Calculated properties

Crystal	Symmetry	System	Functional	Bader charge of the H atom (defect charge +1) [e]	Bader charge of the H atom (defect charge -1) [e]
tetragonal AlInP₂	#115	H interstitial defect	r2SCAN meta-GGA	-0.57	-0.78